Computed values

With collision-limit rate theory on ωB97M-V//ωB97X-D3(BJ), we obtain for the homogeneous gas reaction in which TaI5 and BH3 swap ligands to yield TaHI4 and BH2I (remark: not checked against measurements; no saddle was found, and the real rate may be far lower; one step's saddle wasn't found in DFT) a common logarithm of an upper bound on the second-order rate coefficient in cm³ molecule⁻¹ s⁻¹ at 100 °C in the infinite-pressure limit of -10.3, a common logarithm of an upper bound on the second-order rate coefficient in cm³ molecule⁻¹ s⁻¹ at 200 °C in the infinite-pressure limit of -9.8, a common logarithm of an upper bound on the second-order rate coefficient in cm³ molecule⁻¹ s⁻¹ at 300 °C in the infinite-pressure limit of -9.6 and a common logarithm of an upper bound on the second-order rate coefficient in cm³ molecule⁻¹ s⁻¹ at 400 °C in the infinite-pressure limit of -9.4. Calculations on the gas-phase protolysis PtCl2(CO)2 + HN(CH3)2 → Pt(N(CH3)2)Cl(CO)2 + HCl with collision-limit rate theory on r²SCAN-D4//ωB97X-D3(BJ) (remark: the same calculation in ωB97M-V missed its lab check on rates; no saddle was found, and the real rate may be far lower) yield a common logarithm of an upper bound on the second-order rate coefficient in cm³ molecule⁻¹ s⁻¹ at 100 °C in the infinite-pressure limit of -21.9, a common logarithm of an upper bound on the second-order rate coefficient in cm³ molecule⁻¹ s⁻¹ at 200 °C in the infinite-pressure limit of -19.5, a common logarithm of an upper bound on the second-order rate coefficient in cm³ molecule⁻¹ s⁻¹ at 300 °C in the infinite-pressure limit of -18.0 and a common logarithm of an upper bound on the second-order rate coefficient in cm³ molecule⁻¹ s⁻¹ at 400 °C in the infinite-pressure limit of -16.8. With collision-limit rate theory on ωB97M-V//ωB97X-D3(BJ), we obtain for the gas-phase ligand exchange Al(CH3CH(CH3)O)(CH3)2 + Zn(C2H5)2 → Al(C2H5)(CH3)2 + Zn(CH3CH(CH3)O)(C2H5) (remark: not checked against measurements; no saddle was found, and the real rate may be far lower) a common logarithm of an upper bound on the second-order rate coefficient in cm³ molecule⁻¹ s⁻¹ at 100 °C in the infinite-pressure limit of -20.3, a common logarithm of an upper bound on the second-order rate coefficient in cm³ molecule⁻¹ s⁻¹ at 200 °C in the infinite-pressure limit of -17.9, a common logarithm of an upper bound on the second-order rate coefficient in cm³ molecule⁻¹ s⁻¹ at 300 °C in the infinite-pressure limit of -16.4 and a common logarithm of an upper bound on the second-order rate coefficient in cm³ molecule⁻¹ s⁻¹ at 400 °C in the infinite-pressure limit of -15.3. Calculations on the homogeneous gas reaction in which HfF4 and Al(CH3)2Cl swap ligands to yield HfClF3 and Al(CH3)2F with collision-limit rate theory on PW6B95-D3(BJ)//ωB97X-D3(BJ) (remark: not checked against measurements; no saddle was found, and the real rate may be far lower; the pair may be trapped as a complex) yield a common logarithm of an upper bound on the second-order rate coefficient in cm³ molecule⁻¹ s⁻¹ at 100 °C in the infinite-pressure limit of -9.6, a common logarithm of an upper bound on the second-order rate coefficient in cm³ molecule⁻¹ s⁻¹ at 200 °C in the infinite-pressure limit of -9.6, a common logarithm of an upper bound on the second-order rate coefficient in cm³ molecule⁻¹ s⁻¹ at 300 °C in the infinite-pressure limit of -9.5 and a common logarithm of an upper bound on the second-order rate coefficient in cm³ molecule⁻¹ s⁻¹ at 400 °C in the infinite-pressure limit of -9.5. Calculations on the gas-phase protolysis Al(CH3CH(CH3)O)(CH3)2 + HI → Al(CH3)2I + CH3CH(CH3)OH with collision theory for hard spheres 5 Å across (remark: not checked against measurements; no saddle was found, and the real rate may be far lower) yield a common logarithm of an upper bound on the second-order rate coefficient in cm³ molecule⁻¹ s⁻¹ at 100 °C in the infinite-pressure limit of -9.5, a common logarithm of an upper bound on the second-order rate coefficient in cm³ molecule⁻¹ s⁻¹ at 200 °C in the infinite-pressure limit of -9.5, a common logarithm of an upper bound on the second-order rate coefficient in cm³ molecule⁻¹ s⁻¹ at 300 °C in the infinite-pressure limit of -9.5 and a common logarithm of an upper bound on the second-order rate coefficient in cm³ molecule⁻¹ s⁻¹ at 400 °C in the infinite-pressure limit of -9.4. With collision-limit rate theory on ωB97M-V//ωB97X-D3(BJ), we obtain for the homogeneous gas reaction in which CuI and Si2H6 swap ligands to yield CuH and SiH3SiH2I (remark: not checked against measurements; no saddle was found, and the real rate may be far lower) a common logarithm of an upper bound on the second-order rate coefficient in cm³ molecule⁻¹ s⁻¹ at 100 °C in the infinite-pressure limit of -21.0, a common logarithm of an upper bound on the second-order rate coefficient in cm³ molecule⁻¹ s⁻¹ at 200 °C in the infinite-pressure limit of -18.5, a common logarithm of an upper bound on the second-order rate coefficient in cm³ molecule⁻¹ s⁻¹ at 300 °C in the infinite-pressure limit of -16.8 and a common logarithm of an upper bound on the second-order rate coefficient in cm³ molecule⁻¹ s⁻¹ at 400 °C in the infinite-pressure limit of -15.7. Calculations on the homogeneous gas reaction in which NbF5 and BH3 swap ligands to yield NbHF4 and BH2F with collision-limit rate theory on PW6B95-D3(BJ)//ωB97X-D3(BJ) (remark: not checked against measurements; no saddle was found, and the real rate may be far lower) yield a common logarithm of an upper bound on the second-order rate coefficient in cm³ molecule⁻¹ s⁻¹ at 100 °C in the infinite-pressure limit of -9.4, a common logarithm of an upper bound on the second-order rate coefficient in cm³ molecule⁻¹ s⁻¹ at 200 °C in the infinite-pressure limit of -9.3, a common logarithm of an upper bound on the second-order rate coefficient in cm³ molecule⁻¹ s⁻¹ at 300 °C in the infinite-pressure limit of -9.2 and a common logarithm of an upper bound on the second-order rate coefficient in cm³ molecule⁻¹ s⁻¹ at 400 °C in the infinite-pressure limit of -9.2. With collision-limit rate theory on CCSD(T)//ωB97X-D3(BJ), we obtain for the gas-phase ligand exchange CuI + BH3 → CuH + BH2I (remark: not checked against measurements; no saddle was found, and the real rate may be far lower; one step's saddle wasn't found in DFT) a common logarithm of an upper bound on the second-order rate coefficient in cm³ molecule⁻¹ s⁻¹ at 100 °C in the infinite-pressure limit of -21.2, a common logarithm of an upper bound on the second-order rate coefficient in cm³ molecule⁻¹ s⁻¹ at 200 °C in the infinite-pressure limit of -18.6, a common logarithm of an upper bound on the second-order rate coefficient in cm³ molecule⁻¹ s⁻¹ at 300 °C in the infinite-pressure limit of -16.9 and a common logarithm of an upper bound on the second-order rate coefficient in cm³ molecule⁻¹ s⁻¹ at 400 °C in the infinite-pressure limit of -15.7. Calculations on the exchange reaction TaF5(g) + Al(N(CH3)2)3(g) → Ta(N(CH3)2)F4(g) + Al(N(CH3)2)2F(g) with collision theory for hard spheres 5 Å across (remark: not checked against measurements; no saddle was found, and the real rate may be far lower; the pair may be trapped as a complex) yield a common logarithm of an upper bound on the second-order rate coefficient in cm³ molecule⁻¹ s⁻¹ at 100 °C in the infinite-pressure limit of -9.7, a common logarithm of an upper bound on the second-order rate coefficient in cm³ molecule⁻¹ s⁻¹ at 200 °C in the infinite-pressure limit of -9.6, a common logarithm of an upper bound on the second-order rate coefficient in cm³ molecule⁻¹ s⁻¹ at 300 °C in the infinite-pressure limit of -9.6 and a common logarithm of an upper bound on the second-order rate coefficient in cm³ molecule⁻¹ s⁻¹ at 400 °C in the infinite-pressure limit of -9.5. With collision-limit rate theory on CCSD(T)//ωB97X-D3(BJ), we obtain for the gas-phase abstraction reaction of MoO2I2 with SiH3 to give MoO2I and SiH3I (remark: not checked against measurements; no saddle was found, and the real rate may be far lower) a common logarithm of an upper bound on the second-order rate coefficient in cm³ molecule⁻¹ s⁻¹ at 100 °C in the infinite-pressure limit of -9.4, a common logarithm of an upper bound on the second-order rate coefficient in cm³ molecule⁻¹ s⁻¹ at 200 °C in the infinite-pressure limit of -9.3, a common logarithm of an upper bound on the second-order rate coefficient in cm³ molecule⁻¹ s⁻¹ at 300 °C in the infinite-pressure limit of -9.3 and a common logarithm of an upper bound on the second-order rate coefficient in cm³ molecule⁻¹ s⁻¹ at 400 °C in the infinite-pressure limit of -9.3. With collision-limit rate theory on ωB97M-V//ωB97X-D3(BJ), we obtain for the gas-phase protolysis AlCl3 + CH3OH → Al(CH3O)Cl2 + HCl (remark: this method missed its lab check on rates; no saddle was found, and the real rate may be far lower; the pair may be trapped as a complex) a common logarithm of an upper bound on the second-order rate coefficient in cm³ molecule⁻¹ s⁻¹ at 100 °C in the infinite-pressure limit of -11.5, a common logarithm of an upper bound on the second-order rate coefficient in cm³ molecule⁻¹ s⁻¹ at 200 °C in the infinite-pressure limit of -11.1, a common logarithm of an upper bound on the second-order rate coefficient in cm³ molecule⁻¹ s⁻¹ at 300 °C in the infinite-pressure limit of -10.8 and a common logarithm of an upper bound on the second-order rate coefficient in cm³ molecule⁻¹ s⁻¹ at 400 °C in the infinite-pressure limit of -10.6. Calculations on the gas-phase ligand exchange AlF3 + TiCl4 → AlClF2 + TiCl3F with collision-limit rate theory on CCSD(T)//ωB97X-D3(BJ) (remark: not checked against measurements; no saddle was found, and the real rate may be far lower) yield a common logarithm of an upper bound on the second-order rate coefficient in cm³ molecule⁻¹ s⁻¹ at 100 °C in the infinite-pressure limit of -10.0, a common logarithm of an upper bound on the second-order rate coefficient in cm³ molecule⁻¹ s⁻¹ at 200 °C in the infinite-pressure limit of -9.8, a common logarithm of an upper bound on the second-order rate coefficient in cm³ molecule⁻¹ s⁻¹ at 300 °C in the infinite-pressure limit of -9.7 and a common logarithm of an upper bound on the second-order rate coefficient in cm³ molecule⁻¹ s⁻¹ at 400 °C in the infinite-pressure limit of -9.6. Calculations on the homogeneous gas reaction in which Al(CH3)2Cl and BH3 swap ligands to yield AlH(CH3)Cl and BH2CH3 with collision-limit rate theory on PW6B95-D3(BJ)//ωB97X-D3(BJ) (remark: not checked against measurements; no saddle was found, and the real rate may be far lower; the pair may be trapped as a complex) yield a common logarithm of an upper bound on the second-order rate coefficient in cm³ molecule⁻¹ s⁻¹ at 100 °C in the infinite-pressure limit of -9.2, a common logarithm of an upper bound on the second-order rate coefficient in cm³ molecule⁻¹ s⁻¹ at 200 °C in the infinite-pressure limit of -9.2, a common logarithm of an upper bound on the second-order rate coefficient in cm³ molecule⁻¹ s⁻¹ at 300 °C in the infinite-pressure limit of -9.1 and a common logarithm of an upper bound on the second-order rate coefficient in cm³ molecule⁻¹ s⁻¹ at 400 °C in the infinite-pressure limit of -9.1. With collision-limit rate theory on PBE0-D3(BJ)//ωB97X-D3(BJ), we obtain for the homogeneous gas reaction in which Ga(CH3)3 and AlH(CH3)2 swap ligands to yield GaH(CH3)2 and Al(CH3)3 (remark: not checked against measurements; no saddle was found, and the real rate may be far lower) a common logarithm of an upper bound on the second-order rate coefficient in cm³ molecule⁻¹ s⁻¹ at 100 °C in the infinite-pressure limit of -9.5, a common logarithm of an upper bound on the second-order rate coefficient in cm³ molecule⁻¹ s⁻¹ at 200 °C in the infinite-pressure limit of -9.4, a common logarithm of an upper bound on the second-order rate coefficient in cm³ molecule⁻¹ s⁻¹ at 300 °C in the infinite-pressure limit of -9.4 and a common logarithm of an upper bound on the second-order rate coefficient in cm³ molecule⁻¹ s⁻¹ at 400 °C in the infinite-pressure limit of -9.4. With collision-limit rate theory on ωB97M-V//ωB97X-D3(BJ), we obtain for the gas-phase protolysis Co(tmeda)Cl2 + CH3OH → Co(tmeda)(CH3O)Cl + HCl (tmeda: tetramethylethylenediamine) (remark: this method missed its lab check on rates; no saddle was found, and the real rate may be far lower) a common logarithm of an upper bound on the second-order rate coefficient in cm³ molecule⁻¹ s⁻¹ at 100 °C in the infinite-pressure limit of -23.3, a common logarithm of an upper bound on the second-order rate coefficient in cm³ molecule⁻¹ s⁻¹ at 200 °C in the infinite-pressure limit of -20.4, a common logarithm of an upper bound on the second-order rate coefficient in cm³ molecule⁻¹ s⁻¹ at 300 °C in the infinite-pressure limit of -18.6 and a common logarithm of an upper bound on the second-order rate coefficient in cm³ molecule⁻¹ s⁻¹ at 400 °C in the infinite-pressure limit of -17.3. With collision-limit rate theory on ωB97M-V//ωB97X-D3(BJ), we obtain for the homogeneous gas reaction in which TaBr5 and BH3 swap ligands to yield TaHBr4 and BH2Br (remark: not checked against measurements; no saddle was found, and the real rate may be far lower) a common logarithm of an upper bound on the second-order rate coefficient in cm³ molecule⁻¹ s⁻¹ at 100 °C in the infinite-pressure limit of -10.8, a common logarithm of an upper bound on the second-order rate coefficient in cm³ molecule⁻¹ s⁻¹ at 200 °C in the infinite-pressure limit of -10.2, a common logarithm of an upper bound on the second-order rate coefficient in cm³ molecule⁻¹ s⁻¹ at 300 °C in the infinite-pressure limit of -9.8 and a common logarithm of an upper bound on the second-order rate coefficient in cm³ molecule⁻¹ s⁻¹ at 400 °C in the infinite-pressure limit of -9.6.